Simulation summary

crystal & symmetry & system & method & magnetic ions' share of the states at the poorer edge of the gap by DMFT, taken as 0 if there is no gap or a wide band sets it [%] \\
\hline
NiO3V & P-1, no. 2 & j: 0.2, double counting: following, kelvin: 600 & PBEsol+DMFT at 600 K with J = 0.2 eV & 0.0 \\